Simulation summary

Calculations on WO2I2 in C2/c with r²SCAN+rVV10 yield a magnetization M of 0.00 Bohr magnetons per atom.
Calculations on YMgNiAl3 in Cmcm with r²SCAN yield a magnetization M of 0.00 Bohr magnetons per atom.
Calculations on NaCuTa2N4 in P-3m1 with r²SCAN yield a magnetization M of 0.00 Bohr magnetons per atom.
Calculations on Co1 H6 Na1 Ra1 in F-43m with r²SCAN yield a magnetization M of 0.00 Bohr magnetons per atom.
Calculations on Li1 Rb2 Sb1 in P63/mmc with r²SCAN yield a magnetization M of 0.00 Bohr magnetons per atom.
With r²SCAN+rVV10, we obtain for Ca1 F3 Tl1 in C2/m a magnetization M of 0.00 Bohr magnetons per atom.
With r²SCAN+rVV10, we obtain for InAl2N3 in P63mc a magnetization M of 0.00 Bohr magnetons per atom.
Calculations on KLiCdTe2 in P3m1 with r²SCAN+rVV10 yield a magnetization M of 0.00 Bohr magnetons per atom.
With HSE, we obtain for Mo1 N2 Zn1 in P63/mmc a magnetization M of 0.00 Bohr magnetons per atom.
Calculations on Cd4 Ge1 I4 in I-4 with r²SCAN+rVV10 yield a magnetization M of 0.00 Bohr magnetons per atom.
Calculations on Cl1 F4 H4 K1 in I-42m with r²SCAN+rVV10 yield a magnetization M of 0.00 Bohr magnetons per atom.
With r²SCAN+rVV10, we obtain for Ge3 K2 Ru3 in P-6m2 (remark: the magnetic order is undecided) a magnetization M of 0.17 Bohr magnetons per atom.
With r²SCAN, we obtain for Hg1 O3 Pb1 in R-3c a magnetization M of 0.00 Bohr magnetons per atom.
With r²SCAN, we obtain for B1 Be4 Sc1 in P6/mmm a magnetization M of 0.00 Bohr magnetons per atom.
With r²SCAN, we obtain for La1 Pb1 Sn2 in P4/mmm a magnetization M of 0.00 Bohr magnetons per atom.
With GGA-PBEsol, we obtain for Ba1 P2 Re2 in I4/mmm a magnetization M of 0.00 Bohr magnetons per atom.
Calculations on Ge1 Rb2 Se2 Te1 in C2/m with r²SCAN+rVV10 yield a magnetization M of 0.00 Bohr magnetons per atom.
With r²SCAN, we obtain for Zr7B10N2 in P-6m2 a magnetization M of 0.00 Bohr magnetons per atom.
With r²SCAN, we obtain for sodium orthotantalate in C2/m a magnetization M of 0.00 Bohr magnetons per atom.
Calculations on NaTlAl2Se4 in I422 with r²SCAN+rVV10 yield a magnetization M of 0.00 Bohr magnetons per atom.
Calculations on Li1 Sn1 in P2/m with r²SCAN+rVV10 yield a magnetization M of 0.00 Bohr magnetons per atom.
Calculations on Ag1 Al6 Ga1 in P-6m2 with r²SCAN yield a magnetization M of 0.00 Bohr magnetons per atom.
Calculations on BiTeBr in P3m1 with HSE06+D3 yield a magnetization M of 0.00 Bohr magnetons per atom.
Calculations on Al1 Au1 in P213 with r²SCAN yield a magnetization M of 0.00 Bohr magnetons per atom.
Calculations on Al1 Cu1 P4 Si2 in I-4 with r²SCAN yield a magnetization M of 0.00 Bohr magnetons per atom.
Calculations on Hg1 Ra1 Sr1 in I4mm with r²SCAN yield a magnetization M of 0.00 Bohr magnetons per atom.
Calculations on Ba1 O8 P2 Te1 in C2 with r²SCAN yield a magnetization M of 0.00 Bohr magnetons per atom.
Calculations on Li1 P3 Zn4 in R3m with LAK yield a magnetization M of 0.00 Bohr magnetons per atom.
With r²SCAN, we obtain for B2 Sn1 W4 in I4/mcm a magnetization M of 0.00 Bohr magnetons per atom.
Calculations on Se8 Zn1 in C2 with r²SCAN+rVV10 yield a magnetization M of 0.00 Bohr magnetons per atom.
With GGA-PBEsol, we obtain for P1 Pd4 Si1 in P4/mmm a magnetization M of 0.00 Bohr magnetons per atom.
Calculations on Ba1 Ge2 Mg3 in P4/nmm with r²SCAN yield a magnetization M of 0.00 Bohr magnetons per atom.